According to GGA-PBEsol, R8 germanium (11-20) (d_slab = 11.1 Å, hydrogen termination) has a surface energy referenced to the bulk and molecular H2 of 0.498 J m⁻².
At the GGA-PBE level, a (10-10) slab of lonsdaleite (carbon) (space group P63/mmc) (d_slab = 8.7 Å, hydrogen termination) shows a surface energy referenced to the bulk and molecular H2 of -0.735 J m⁻².
At the LDA level, SnSi2Ge3 (010) (space group Imm2) (d_slab = 18.0 Å, hydrogen termination) shows a surface energy referenced to the bulk and molecular H2 of 0.202 J m⁻².
At the rVV10 level, the (010) surface of SiGe (space group Pmm2) (13.9 Å film, hydrogen-capped) (remark: doubtful: it includes the strain energy of another functional's geometry) shows a surface energy referenced to the bulk and molecular H2 of 0.381 J m⁻².